| Crystal | Space group | Case | Functional | Remark | Mean electron effective mass [electron masses] | experiment |
|---|---|---|---|---|---|---|
| ordered Mg₀.₅Zn₀.₅O | P3m1, No. 156 | +2% biaxial strain in the (0001) plane | GLLB-SC | - | 0.32 | - |
| ordered Sn₀.₂₅Ge₀.₇₅O₂ | Immm, No. 71 | -0.8% uniaxial strain along [010] | PBE+D3(BJ) | - | 0.20 | - |
| ordered Ge₀.₃₁₂₅Si₀.₆₈₇₅ | Pm, No. 6 | +1% biaxial strain in the (001) plane | DFT (PBE) | - | 0.28 | - |
| orthorhombic perovskite magnesium metagermanate | - | -1.5% uniaxial strain along [001] | mBJ | - | 0.46 | - |
| ordered Sn₀.₅Ge₀.₅O | P2₁/m, No. 11 | - | rev-vdW-DF2 | doubtful | 0.53 | - |
| CdMg₂Se₈Zn₅ | R3m, No. 160 | -3% biaxial strain in the (0001) plane | DFT (PBEsol) | - | 0.11 | - |
| SSe₄Sn₈Te₃ | Pm, No. 6 | - | rev-vdW-DF2 | doubtful | 0.17 | - |
| CaPbTe₂ | P4/mmm, No. 123 | - | optB88-vdW | - | 0.14 | - |
| Cd2SSe | P3m1 | -0.5% biaxial strain in the (0001) plane | optB88-vdW | doubtful: the differences between the cells may be largely numerical noise or rounding | 0.08 | - |
| IGZO | R3m, No. 160 | -3% uniaxial strain along [11-20] | PBE+D3(BJ) | - | 0.20 | unstrained InGaZnO4 (amorphous): electron mass 0.34 m_e |
| matlockite ClFPb | - | - | PW91 | - | 0.44 | - |
| brookite titanium dioxide | - | - | DFT (PBE) | - | 1.81 | TiO2 (anatase, I41/amd): electron mass 1 m_e (approximate) |
| Al₇As₄P₃ | C2, No. 5 | +1% biaxial strain in the (001) plane | DFT (PBE) | - | 0.33 | - |
| CrNaSe₂ | R3̄m, No. 166 | +1.5% uniaxial strain along [1-100] | DFT (PBEsol) | doubtful | 0.39 | - |
| In2SeS | P-6m2 | - | GLLB-SC | - | 0.14 | - |
| WMoSe4 | C2/m | -4.5% uniaxial strain along [010] | optB88-vdW | doubtful | 0.47 | - |
| Mg2ZnO3 | Immm | - | GLLB-SC | - | 0.37 | - |
| Br₃Cl₃Cs₂Pb₂ | P4̄m2, No. 115 | +1% biaxial strain in the (001) plane | optB88-vdW | - | 0.23 | - |
| BiInSnTe₄ | - | ultrathin sheet | DFT (PBEsol) | doubtful: the gap is so narrow that the bands may be inverted | 0.24 | - |
| Sc4InN5 | R-3m | - | DFT (PBE) | - | 0.39 | - |
| boron nitride | P6̄m2, No. 187 | +1.5% biaxial strain in the (0001) plane | rev-vdW-DF2 | doubtful | 0.82 | - |
| cubic calcium hafnate | - | at 8 GPa | WC | - | 0.48 | - |
| SrBi2TiO6 | R32 | - | DFT (r2SCAN) | - | 0.93 | - |
| Li₂NbO₆V | R3̄, No. 148 | - | DFT (r2SCAN) | doubtful | 0.61 | - |